SrBe2P2 (I4/mmm, tetragonal) by r2SCAN meta-GGA → mean electron mass 0.60 electron masses
CsRbF2 (P4/mmm, tetragonal) by r2SCAN meta-GGA → mean electron mass 0.54 electron masses
cadmium orthogermanate (Cd2GeO4) (I-42m, tetragonal) by HSE06 hybrid DFT → mean electron mass 0.31 electron masses [measured: Cd2GeO4 (amorphous): electron mass 0.33 m_e]
Ga7P2As4Sb (R3m) by r2SCAN+rVV10 (remark: doubtful: the gap is so narrow that the bands may be inverted) → mean electron mass 0.19 electron masses
Hg3GeSe4 (C2) by rVV10 (remark: doubtful) → mean electron mass 0.56 electron masses
CaBeAsH (P3m1) by HSE06 hybrid DFT → mean electron mass 0.49 electron masses
Na2PtS2 (Immm, orthorhombic) by OFR2 (remark: doubtful) → mean electron mass 0.41 electron masses
CaSn2S3 (P-3m1, trigonal) by DFT-LDA (remark: doubtful: the gap is so narrow that the bands may be inverted) → mean electron mass 0.17 electron masses
AsSAt (P21/m, monoclinic) by r2SCAN meta-GGA (remark: doubtful) → mean electron mass 0.19 electron masses
CaZnO2 (P3121, trigonal) by HISS → mean electron mass 0.42 electron masses
barium metatantalate (BaTa2O6) (C2/m, monoclinic) by DFT (PBEsol) → mean electron mass 1.05 electron masses
Na2SeI4 (I4/mmm) by r2SCAN meta-GGA (remark: doubtful) → mean electron mass 0.41 electron masses
Ba2ZnO2Br2 (C2/m, monoclinic) by rVV10 → mean electron mass 0.37 electron masses
Ag2Au2Br3Cl5 (P1, triclinic) by PBEsol+D3 → mean electron mass 0.97 electron masses
Li2Sn2BrCl5 (P1, triclinic) by r2SCAN meta-GGA (remark: doubtful) → mean electron mass 0.96 electron masses
Ir2As2TeSe (P21, monoclinic) by vdW-DF2 → mean electron mass 0.32 electron masses